DFT results

According to DFT (PBE), ordered Hf0.25Zr0.75PtGe [#215] has a CBM effective mass of 1.07 m_e.
According to DFT (PBE), ordered Mg0.25Zn0.75SiN2 [#1] has a CBM effective mass of 0.33 m_e.
According to PW91, ordered HgAl1.5In0.5Se4 [#5] has a CBM effective mass of 0.15 m_e.
According to DFT (LDA), ordered In0.25Ga0.25Al0.5Sb [#8] (remark: doubtful: the gap is so narrow that the bands may be inverted) has a CBM effective mass of 0.03 m_e.